[r2SCAN+rVV10] organosilicate glass (SiCOH) with one methyl group to each Si (modelled as Si22C22O33H66), one H2 molecule, at one cell's bottleneck, centred 2.02 Å from the nearest atom of the undisturbed glass, closest contact H to H 2.34 Å, at the transition state (remark: the glass is a bond-switching model): harmonic wavenumber of the guest with the glass held still (highest mode) = 4400 cm-1, harmonic wavenumber of the guest with the glass held still (2nd highest mode) = 440 cm-1, harmonic wavenumber of the guest with the glass held still (3rd highest mode) = 330 cm-1, harmonic wavenumber of the guest with the glass held still (4th highest mode) = 270 cm-1, harmonic wavenumber of the guest with the glass held still (5th highest mode) = 220 cm-1